{"compound": "CsBBr3", "space_group": "Pnnm, orthorhombic", "method": "r²SCAN+rVV10", "nearest-neighbour spacing d(B–B) [Å]": 1.70, "closest B–Br contact distance [Å]": 2.07, "closest Cs–Br contact distance [Å]": 3.67}